Computed values

Crystal & Case & Method & Remark & Nickel solute magnetic moment [μB] \\
\hline
nickel at a coherent Σ3 (111)[1-10] twin boundary in face-centered cubic rhodium & Rh-site substitution, solute areal density 3.2 nm⁻² & r2SCAN & the functionals differ on the solute's moment & 0.92 \\